Computed values

ωB97M-V/SMD//B3LYP-D4 predicts that the aqueous Ge(OH)$_3$-OGe(OH)$_3$ + HF$_2$⁻ reaction (Ge–O cleavage, GeO$_2$ cluster model) (no added explicit waters, c(etchant) = 1 mol dm⁻³, via an associative pathway) (remark: this method missed its lab check; the vibrations don't confirm a saddle; with so few waters the barrier may be far off) has a ΔG‡ component at 25 °C from the electronic energy in vacuum of 81.9 kJ/mol, an implicit-solvent correction to the activation free energy at 25 °C of -49.2 kJ/mol, a ZPE correction to the activation free energy at 25 °C of 0.5 kJ/mol, a thermal enthalpy contribution to the Gibbs free energy of activation at 25 °C of -0.4 kJ/mol and a contribution of the entropy of activation to ΔG‡ at 25 °C (−TΔS‡) of 0.2 kJ/mol.

ωB97M-V/SMD//B3LYP-D4 gives the attack of HF(aq) that breaks the Si–N bond of Si(NHSiH$_3$)$_2$(NH$_2$)-NHSiH$_3$ (a cluster representing silicon nitride) (3 additional explicit H₂O, etchant at 1 mol L⁻¹, associative reaction path) (remark: this method missed its lab check; probably overstates the barrier, as another protonated group would leave first; ωB97M-V's Si-N barriers are far below those from measured etch rates) a ΔG‡ component at 25 °C from the electronic energy in vacuum of 75.2 kJ/mol, an implicit-solvent correction to the activation free energy at 25 °C of 5.2 kJ/mol, a ZPE correction to the activation free energy at 25 °C of -8.9 kJ/mol, a thermal enthalpy contribution to the Gibbs free energy of activation at 25 °C of -4.6 kJ/mol and a contribution of the entropy of activation to ΔG‡ at 25 °C (−TΔS‡) of 9.2 kJ/mol.

ωB97M-V/SMD//B3LYP-D4 predicts that nucleophilic cleavage of the Si–O bond in SiH$_3$-OH by aqueous F⁻ (3 additional explicit H₂O, etchant at 1 mol L⁻¹, associative reaction path) (remark: this method missed its lab check; rough, as its top isn't a saddle) has a ΔG‡ component at 25 °C from the electronic energy in vacuum of 19.4 kJ/mol, an implicit-solvent correction to the activation free energy at 25 °C of 18.3 kJ/mol, a ZPE correction to the activation free energy at 25 °C of 2.5 kJ/mol, a thermal enthalpy contribution to the Gibbs free energy of activation at 25 °C of 1.5 kJ/mol and a contribution of the entropy of activation to ΔG‡ at 25 °C (−TΔS‡) of 40.9 kJ/mol.

ωB97M-V/SMD//B3LYP-D4 predicts that Zr–O bond cleavage in the zirconium silicate cluster model ZrF$_3$–OSi(OH)$_3$ by HF with H$_3$O⁺ in aqueous solution (pathway with the new ligand coordinating to the metal first, 3 additional explicit waters, preformed etchant complex at 1 mol/L) (remark: this method missed its lab check; the metal has fewer neighbors than in many solids, so may react far more easily than its film; the metal may hold too few waters; ωB97M-V's barriers on metals are below measured ones; forms with a further bridge, which can be much lower, were left out) has a ΔG‡ component at 25 °C from the electronic energy in vacuum of 30.9 kJ/mol, an implicit-solvent correction to the activation free energy at 25 °C of -7.7 kJ/mol, a ZPE correction to the activation free energy at 25 °C of 1.3 kJ/mol, a thermal enthalpy contribution to the Gibbs free energy of activation at 25 °C of -0.8 kJ/mol and a contribution of the entropy of activation to ΔG‡ at 25 °C (−TΔS‡) of 3.1 kJ/mol.

ωB97M-V/SMD//B3LYP-D4 predicts that the reaction of aqueous HF with SiH(SiH$_3$)$_2$-H (a cluster model of silicon) that breaks the Si-H bond (with 1 more explicit water and 1 M etchant, direct path bypassing any adduct) (remark: this method missed its lab check) has a ΔG‡ component at 25 °C from the electronic energy in vacuum of 182.3 kJ/mol, an implicit-solvent correction to the activation free energy at 25 °C of -76.5 kJ/mol, a ZPE correction to the activation free energy at 25 °C of 1.3 kJ/mol, a thermal enthalpy contribution to the Gibbs free energy of activation at 25 °C of 0.7 kJ/mol and a contribution of the entropy of activation to ΔG‡ at 25 °C (−TΔS‡) of 38.7 kJ/mol.

ωB97M-V/SMD//B3LYP-D4 gives the cleavage of the Si–N bond in the cluster model Si(OSiH$_3$)$_2$(NH$_2$)–NHSiH$_3$ of silicon oxynitride by two HF in water (reactants plus 3 explicit H2O, preformed etchant complex conc. 1 M, associative mechanism) (remark: this method missed its lab check; probably overstates the barrier, as another protonated group would leave first; rough, as its top isn't a saddle; ωB97M-V's Si-N barriers are far below those from measured etch rates) a ΔG‡ component at 25 °C from the electronic energy in vacuum of 47.6 kJ/mol, an implicit-solvent correction to the activation free energy at 25 °C of -19.2 kJ/mol, a ZPE correction to the activation free energy at 25 °C of -1.0 kJ/mol, a thermal enthalpy contribution to the Gibbs free energy of activation at 25 °C of -0.5 kJ/mol and a contribution of the entropy of activation to ΔG‡ at 25 °C (−TΔS‡) of -2.9 kJ/mol.

ωB97M-V/SMD//B3LYP-D4 gives the aqueous scission of the tungsten–oxygen bond in WO$_2$(OH)-OWO$_2$OH (a molecular model for WO$_3$) by HF in the presence of H$_3$O⁺ (pathway with the new ligand coordinating to the metal first, 3 additional explicit waters, preformed etchant complex at 1 mol/L) (remark: this method missed its lab check; rough, as its top isn't a saddle; the metal has fewer neighbors than in many solids, so may react far more easily than its film; the metal may hold too few waters; ωB97M-V's barriers on metals are below measured ones; forms with a further bridge, which can be much lower, were left out) a ΔG‡ component at 25 °C from the electronic energy in vacuum of 65.2 kJ/mol, an implicit-solvent correction to the activation free energy at 25 °C of -11.2 kJ/mol, a ZPE correction to the activation free energy at 25 °C of -3.4 kJ/mol, a thermal enthalpy contribution to the Gibbs free energy of activation at 25 °C of -0.5 kJ/mol and a contribution of the entropy of activation to ΔG‡ at 25 °C (−TΔS‡) of -0.7 kJ/mol.

ωB97M-V/SMD//B3LYP-D4 predicts that the wet-etch step in which H$_2$O$_2$ cleaves the Ga-N bond of GaCl$_2$(H$_2$O)-NHGa(OH)$_2$(H$_2$O), a cluster representing GaN, in water without breaking its own O-O bond (3 additional explicit water molecules, 1 M etchant, pathway in which the metal first binds the incoming group) (remark: this method missed its lab check; the metal has fewer neighbors than in many solids, so may react far more easily than its film; the metal may hold too few waters; ωB97M-V's barriers on metals are below measured ones; forms with a further bridge, which can be much lower, were left out) has a ΔG‡ component at 25 °C from the electronic energy in vacuum of -48.6 kJ/mol, an implicit-solvent correction to the activation free energy at 25 °C of 43.9 kJ/mol, a ZPE correction to the activation free energy at 25 °C of 11.8 kJ/mol, a thermal enthalpy contribution to the Gibbs free energy of activation at 25 °C of -4.7 kJ/mol and a contribution of the entropy of activation to ΔG‡ at 25 °C (−TΔS‡) of 67.5 kJ/mol.

ωB97M-V/SMD//B3LYP-D4 gives the aqueous cleavage of the Si-O bond of Si(OH)2-O in the ring Si(OH)2O(SiH2O)3 (a cluster model of SiO2) by HF with HCl (3 further explicit waters, etchant at 1 mol/L, its parts already together, associative path) (remark: this method missed its lab check) a ΔG‡ component at 25 °C from the electronic energy in vacuum of -14.7 kJ/mol, an implicit-solvent correction to the activation free energy at 25 °C of -1.9 kJ/mol, a ZPE correction to the activation free energy at 25 °C of 9.3 kJ/mol, a thermal enthalpy contribution to the Gibbs free energy of activation at 25 °C of -1.1 kJ/mol and a contribution of the entropy of activation to ΔG‡ at 25 °C (−TΔS‡) of 62.1 kJ/mol.

ωB97M-V/SMD//B3LYP-D4 predicts that the aqueous cleavage of the Si-O bond of Si(CH3)(OH)2-OSiH3 (a cluster model of a low-k organosilicate) by H2O2 (keeping its O-O bond) (3 further explicit waters, etchant at 1 mol/L, associative path) (remark: this method missed its lab check) has a ΔG‡ component at 25 °C from the electronic energy in vacuum of -34.3 kJ/mol, an implicit-solvent correction to the activation free energy at 25 °C of 67.0 kJ/mol, a ZPE correction to the activation free energy at 25 °C of 10.7 kJ/mol, a thermal enthalpy contribution to the Gibbs free energy of activation at 25 °C of -5.3 kJ/mol and a contribution of the entropy of activation to ΔG‡ at 25 °C (−TΔS‡) of 63.6 kJ/mol.

ωB97M-V/SMD//B3LYP-D4 gives the cleavage of the SiH$_2$-Si backbond by HF$_2$⁻ in water on an edge of the H-capped Si10 cage model of Si(100) (3 additional explicit H₂O, etchant at 1 mol L⁻¹, associative reaction path) (remark: this method missed its lab check; rough, as its top isn't a saddle; B3LYP-D4 and ωB97M-V disagree, so the saddle may be misplaced) a ΔG‡ component at 25 °C from the electronic energy in vacuum of -61.8 kJ/mol, an implicit-solvent correction to the activation free energy at 25 °C of 97.1 kJ/mol, a ZPE correction to the activation free energy at 25 °C of 3.3 kJ/mol and a thermal enthalpy contribution to the Gibbs free energy of activation at 25 °C of 3.2 kJ/mol.

ωB97M-V/SMD//B3LYP-D4 predicts that the aqueous cleavage of the Si-O bond of Si(OH)-O at a corner of the cube Si8O12, whose other corners bear H (a cluster model of SiO2) by HF with H3O⁺ (reactants plus 3 explicit H2O, preformed etchant complex conc. 1 M, associative mechanism) (remark: this method missed its lab check) has a ΔG‡ component at 25 °C from the electronic energy in vacuum of 22.4 kJ/mol, an implicit-solvent correction to the activation free energy at 25 °C of -23.9 kJ/mol, a ZPE correction to the activation free energy at 25 °C of 14.2 kJ/mol, a thermal enthalpy contribution to the Gibbs free energy of activation at 25 °C of -0.7 kJ/mol and a contribution of the entropy of activation to ΔG‡ at 25 °C (−TΔS‡) of 59.5 kJ/mol.

ωB97M-V/SMD//B3LYP-D4 predicts that the aqueous oxidation of the Si-B bond of Si(OH)3-BH3⁻ (a cluster model of boron-doped silicon) by HO2⁻ (extra explicit H2O: 3, etchant: 1 mol/L, mechanism: one-step oxidation) (remark: this method missed its lab check; continuum solvation is poor at so high a charge) has a ΔG‡ component at 25 °C from the electronic energy in vacuum of 244.3 kJ/mol, an implicit-solvent correction to the activation free energy at 25 °C of -216.7 kJ/mol, a ZPE correction to the activation free energy at 25 °C of 6.8 kJ/mol, a thermal enthalpy contribution to the Gibbs free energy of activation at 25 °C of 0.7 kJ/mol and a contribution of the entropy of activation to ΔG‡ at 25 °C (−TΔS‡) of 49.4 kJ/mol.

ωB97M-V/SMD//B3LYP-D4 predicts that the aqueous cleavage of the Si-H bond of Si-H at a corner of a ten-atom cage cut from silicon and capped with H, as on a (111) face (a cluster model of silicon) by acid hydrolysis with H3O⁺ (3 further explicit waters, etchant at 1 mol/L, direct path with no adduct) (remark: this method missed its lab check; probably too high, as the hydronium must stay beside the bond) has a ΔG‡ component at 25 °C from the electronic energy in vacuum of 155.1 kJ/mol, an implicit-solvent correction to the activation free energy at 25 °C of -16.8 kJ/mol, a ZPE correction to the activation free energy at 25 °C of -7.5 kJ/mol, a thermal enthalpy contribution to the Gibbs free energy of activation at 25 °C of -3.0 kJ/mol and a contribution of the entropy of activation to ΔG‡ at 25 °C (−TΔS‡) of 61.1 kJ/mol.

ωB97M-V/SMD//B3LYP-D4 predicts that the aqueous cleavage of the Si-O bond of Si(OH)3-OSi(OH)3 (a cluster model of SiO2) by HF (2 further explicit waters, etchant at 1 mol/L, associative path) (remark: this method missed its lab check) has a ΔG‡ component at 25 °C from the electronic energy in vacuum of -46.5 kJ/mol, an implicit-solvent correction to the activation free energy at 25 °C of 35.9 kJ/mol, a ZPE correction to the activation free energy at 25 °C of 11.6 kJ/mol, a thermal enthalpy contribution to the Gibbs free energy of activation at 25 °C of -5.1 kJ/mol and a contribution of the entropy of activation to ΔG‡ at 25 °C (−TΔS‡) of 61.2 kJ/mol.

ωB97M-V/SMD//B3LYP-D4 predicts that the aqueous cleavage of the Si-O bond of Si(OSiH3)(OH)F-OSiH3 (a cluster model of SiO2) by H2F3⁻ (3 further explicit waters, etchant at 1 mol/L, associative path) (remark: this method missed its lab check) has a ΔG‡ component at 25 °C from the electronic energy in vacuum of -97.9 kJ/mol, an implicit-solvent correction to the activation free energy at 25 °C of 56.6 kJ/mol, a ZPE correction to the activation free energy at 25 °C of 15.1 kJ/mol, a thermal enthalpy contribution to the Gibbs free energy of activation at 25 °C of -2.4 kJ/mol and a contribution of the entropy of activation to ΔG‡ at 25 °C (−TΔS‡) of 63.5 kJ/mol.

ωB97M-V/SMD//B3LYP-D4 predicts that H$_3$O⁺-assisted cleavage of the Hf–N bond in HfF$_3$-NH$_2$ (a model cluster for the oxidized hafnium nitride surface) by HF in water (pathway with the new ligand coordinating to the metal first, 3 additional explicit waters, preformed etchant complex at 1 mol/L) (remark: this method missed its lab check; the metal has fewer neighbors than in many solids, so may react far more easily than its film; the metal may hold too few waters; ωB97M-V's barriers on metals are below measured ones) has a ΔG‡ component at 25 °C from the electronic energy in vacuum of 54.1 kJ/mol, an implicit-solvent correction to the activation free energy at 25 °C of -2.7 kJ/mol, a ZPE correction to the activation free energy at 25 °C of -5.7 kJ/mol, a thermal enthalpy contribution to the Gibbs free energy of activation at 25 °C of -0.7 kJ/mol and a contribution of the entropy of activation to ΔG‡ at 25 °C (−TΔS‡) of 2.0 kJ/mol.

ωB97M-V/SMD//B3LYP-D4 predicts that the aqueous cleavage of the Si-H bond of Si(OH)-H on an edge of a ten-atom cage cut from silicon and capped with H, as on a (100) face (a cluster model of silicon) by acid hydrolysis with H3O⁺ (extra explicit H2O: 3, etchant: 1 mol/L, pathway: direct, no adduct) (remark: this method missed its lab check; probably too high, as the hydronium must stay beside the bond) has a ΔG‡ component at 25 °C from the electronic energy in vacuum of 55.1 kJ/mol, an implicit-solvent correction to the activation free energy at 25 °C of 9.3 kJ/mol, a ZPE correction to the activation free energy at 25 °C of -1.9 kJ/mol, a thermal enthalpy contribution to the Gibbs free energy of activation at 25 °C of -0.5 kJ/mol and a contribution of the entropy of activation to ΔG‡ at 25 °C (−TΔS‡) of 55.6 kJ/mol.

ωB97M-V/SMD//B3LYP-D4 gives the aqueous cleavage of the Si-O bond of SiF3-OGa(OH)2(H2O) (a cluster model of a silicate of Ga) by F⁻ (3 further explicit waters, etchant at 1 mol/L, associative path) (remark: this method missed its lab check; the metal has fewer neighbors than in many solids, so may react far more easily than its film; the metal may hold too few waters; forms with a further bridge, which can be much lower, were left out) a ΔG‡ component at 25 °C from the electronic energy in vacuum of -5.8 kJ/mol, an implicit-solvent correction to the activation free energy at 25 °C of 46.3 kJ/mol, a ZPE correction to the activation free energy at 25 °C of -4.6 kJ/mol, a thermal enthalpy contribution to the Gibbs free energy of activation at 25 °C of 0.7 kJ/mol and a contribution of the entropy of activation to ΔG‡ at 25 °C (−TΔS‡) of -4.8 kJ/mol.

ωB97M-V/SMD//B3LYP-D4 predicts that the neutral aqueous hydrolysis of SiH(SiH$_3$)F-H (a molecular model of silicon) at the Si–H bond (3 additional explicit water molecules, pure water, associative mechanism) (remark: this method missed its lab check) has a ΔG‡ component at 25 °C from the electronic energy in vacuum of 57.8 kJ/mol, an implicit-solvent correction to the activation free energy at 25 °C of -17.0 kJ/mol, a ZPE correction to the activation free energy at 25 °C of -7.8 kJ/mol, a thermal enthalpy contribution to the Gibbs free energy of activation at 25 °C of -0.1 kJ/mol and a contribution of the entropy of activation to ΔG‡ at 25 °C (−TΔS‡) of 39.9 kJ/mol.

ωB97M-V/SMD//B3LYP-D4 gives the aqueous cleavage of the Si-O bond of Si(CF3)(OH)2-OSiH3 (a cluster model of a low-k film or a silane's monolayer) by water (helped by H3PO4) (3 further explicit waters, etchant at 1 mol/L, associative path) (remark: this method missed its lab check) a ΔG‡ component at 25 °C from the electronic energy in vacuum of 27.2 kJ/mol, an implicit-solvent correction to the activation free energy at 25 °C of -31.7 kJ/mol, a ZPE correction to the activation free energy at 25 °C of -1.4 kJ/mol, a thermal enthalpy contribution to the Gibbs free energy of activation at 25 °C of -1.8 kJ/mol and a contribution of the entropy of activation to ΔG‡ at 25 °C (−TΔS‡) of 61.7 kJ/mol.

ωB97M-V/SMD//B3LYP-D4 gives the reaction Si(SiH$_3$)$_3$-SiH$_3$ + NH$_2$O⁻ (Si-Si cleavage, aqueous, Si cluster model) (3 additional explicit H₂O, etchant at 1 mol L⁻¹, associative reaction path) (remark: this method missed its lab check) a ΔG‡ component at 25 °C from the electronic energy in vacuum of -16.9 kJ/mol, an implicit-solvent correction to the activation free energy at 25 °C of 63.5 kJ/mol, a ZPE correction to the activation free energy at 25 °C of -10.4 kJ/mol, a thermal enthalpy contribution to the Gibbs free energy of activation at 25 °C of 2.1 kJ/mol and a contribution of the entropy of activation to ΔG‡ at 25 °C (−TΔS‡) of 50.0 kJ/mol.

ωB97M-V/SMD//B3LYP-D4 predicts that the aqueous GaCl$_2$(H$_2$O)-NHGa(OH)$_2$(H$_2$O) + HF reaction (Ga–N cleavage, GaN cluster model) (3 additional explicit water molecules, 1 M etchant, pathway in which the metal first binds the incoming group) (remark: this method missed its lab check; the metal has fewer neighbors than in many solids, so may react far more easily than its film; the metal may hold too few waters; ωB97M-V's barriers on metals are below measured ones; forms with a further bridge, which can be much lower, were left out) has a ΔG‡ component at 25 °C from the electronic energy in vacuum of 47.7 kJ/mol, an implicit-solvent correction to the activation free energy at 25 °C of 9.4 kJ/mol, a ZPE correction to the activation free energy at 25 °C of -4.4 kJ/mol, a thermal enthalpy contribution to the Gibbs free energy of activation at 25 °C of -2.5 kJ/mol and a contribution of the entropy of activation to ΔG‡ at 25 °C (−TΔS‡) of 6.7 kJ/mol.

ωB97M-V/SMD//B3LYP-D4 gives the aqueous cleavage of the Si-C bond of Si(OH)F2-CH3 (a cluster model of a low-k organosilicate) by OH⁻ with N(CH3)4⁺ (3 further explicit waters, etchant at 1 mol/L, its parts already together, associative path) (remark: this method missed its lab check) a ΔG‡ component at 25 °C from the electronic energy in vacuum of 175.0 kJ/mol, an implicit-solvent correction to the activation free energy at 25 °C of -18.7 kJ/mol, a ZPE correction to the activation free energy at 25 °C of -17.2 kJ/mol, a thermal enthalpy contribution to the Gibbs free energy of activation at 25 °C of 0.6 kJ/mol and a contribution of the entropy of activation to ΔG‡ at 25 °C (−TΔS‡) of 0.9 kJ/mol.